chd adsorbed on Mo(110) precovered with 8.0 Cl per nm², 1.12 nm² cell, chd: 1,3-cyclohexadiene | r²SCAN+rVV10//rev-vdW-DF2 (remark: the same calculation in rev-vdW-DF2 missed its lab check on clean surfaces) | adsorption energy (negative if bound): -0.44 eV
AlMe2(OiPr) adsorbed on fluorinated anatase TiO2(101), with 5.2 terminal F and 5.2 bridging F per nm², coverage 0.86 per nm², intact | r²SCAN+rVV10 (remark: not checked against measurements; counts from the monomer, though the vapour can be largely dimers) | adsorption energy (negative if bound): -1.69 eV
Cu(acac)2 adsorbed on Al-terminated θ-CuAl2(001) precovered with 2.7 CH3CH(CH2)CH3 per nm², 1.83 nm² cell, acac: acetylacetonate | rev-vdW-DF2 (remark: this method missed its lab check on clean surfaces; the surface itself rearranges; the layer rearranges into a higher form than its reference, and a lower one may exist; it may split as it lands; the search may have missed a lower arrangement of the layer) | adsorption energy (negative if bound): -4.41 eV
pyridine adsorbed on Ge(111), with one H on each top Ge atom, coverage 0.80 per nm², intact | rev-vdW-DF2//r²SCAN+rVV10 (remark: not checked against measurements) | adsorption energy (negative if bound): -0.29 eV
C<sub>2</sub>H<sub>4</sub> adsorbed on Al/Cu-terminated η2-CuAl(001) (axes b < c < a) | RPBE//rev-vdW-DF2 (remark: the same calculation in rev-vdW-DF2 missed its lab check) | adsorption energy (negative if bound): -0.81 eV | formation energy (against CH4(g) and H2(g)): 1.61 eV
HBr on GaN(0001) with one in four top Ga atoms left bare and the other three H-capped, coverage 0.95 per nm², intact | rev-vdW-DF2//r²SCAN+rVV10 (remark: not checked against measurements; the slab has an unscreened polarization field; at best metastable, as a reacted form is lower in r2SCAN+rVV10) | adsorption energy (negative if bound): -0.13 eV
Ti(N(CH3)2)4 adsorbed on Si/Ti-terminated Ti5Si3(0001) | r²SCAN+rVV10//rev-vdW-DF2 (remark: the same calculation in rev-vdW-DF2 missed its lab check; run without spin, with rev-vdW-DF2's change with spin added) | adsorption energy (negative if bound): -3.59 eV | formation energy (against Ti(s), CH4(g), NH3(g) and H2(g)): 3.09 eV
WF6 adsorbed on bare tetragonal SrTiO3(001), SrO-ended, coverage 0.83 per nm², intact | rev-vdW-DF2//r²SCAN+rVV10 (remark: not checked against measurements; the real surface's reconstruction is left out) | adsorption energy (negative if bound): -4.06 eV
NO on chlorinated monoclinic HfO<sub>2</sub>(-111) with 2.3 terminal and 6.9 bridging Cl per nm², coverage 0.76 per nm², intact | r²SCAN+rVV10 (remark: not checked against measurements) | adsorption energy (negative if bound): -0.19 eV
Si2Cl6 adsorbed on Si/Ti-terminated C54-TiSi2(131) (axes a < b < c) | r²SCAN+rVV10//rev-vdW-DF2 (remark: the same calculation in rev-vdW-DF2 missed its lab check) | adsorption energy (negative if bound): -1.21 eV | formation energy (against HCl(g), SiH4(g) and H2(g)): -6.13 eV
adsorbed I atom on the Si-terminated CoSi<sub>2</sub>(111) surface precovered with 6.3 CH<sub>2</sub>CHCH<sub>2</sub>/nm², 1.12 nm² cell | rev-vdW-DF2 (remark: this method missed its lab check on clean surfaces; the surface itself rearranges; the layer rearranges into a higher form than its reference, and a lower one may exist; the search may have missed a lower arrangement of the layer) | adsorption energy (negative if bound): -1.67 eV | change in adsorption energy from the clean surface (positive if weaker): 0.85 eV
atomic Cl adsorbed on Co/Si-terminated CoSi(100) precovered with 1.3 iPr-amd per nm², 1.56 nm² cell, iPr-amd: N,N'-diisopropylacetamidinate | r²SCAN+rVV10//rev-vdW-DF2 (remark: the same calculation in rev-vdW-DF2 missed its lab check on clean surfaces; the slab's lower magnetic state isn't used) | adsorption energy (negative if bound): -3.65 eV
SiH<sub>2</sub>Cl<sub>2</sub> adsorbed on a silicon-terminated NbSi<sub>2</sub>(10-12) slab precovered with 16.9 niobium atoms per nm², 1.53 nm² cell | RPBE//rev-vdW-DF2 (remark: the same calculation in rev-vdW-DF2 missed its lab check on clean surfaces; the surface itself rearranges; an adsorbed state may be short-lived; it may split as it lands; the layer has a lower arrangement that the search missed; the layer is metastable) | adsorption energy (negative if bound): -2.37 eV
Al(N(CH3)2)3 adsorbed on Al/Sc-terminated Al3Sc(111) precovered with 15.3 Al per nm², 2.03 nm² cell | rev-vdW-DF2 (remark: this method missed its lab check on clean surfaces; the surface itself rearranges) | adsorption energy (negative if bound): -2.61 eV | change in adsorption energy from the clean surface (positive if weaker): -0.57 eV
HCOOH adsorbed on Ru(10-15) with a precoverage of 8.9 CO nm⁻², 1.35 nm² cell | optB88-vdW//rev-vdW-DF2 (remark: the same calculation in rev-vdW-DF2 missed its lab check on clean surfaces; the layer rearranges into a higher form than its reference, and a lower one may exist; the search may have missed a lower arrangement of the layer) | adsorption energy (negative if bound): -0.88 eV
PF<sub>3</sub>/RhAl(110) adsorption system (Al/Rh-terminated, 5.9 Al(CH<sub>3</sub>)/nm² preadsorbed), 1.01 nm² cell | r²SCAN+rVV10//rev-vdW-DF2 (remark: the same calculation in rev-vdW-DF2 missed its lab check on clean surfaces; the layer rearranges into a higher form than its reference, and a lower one may exist) | adsorption energy (negative if bound): -1.37 eV | change in adsorption energy from the clean surface (positive if weaker): 0.77 eV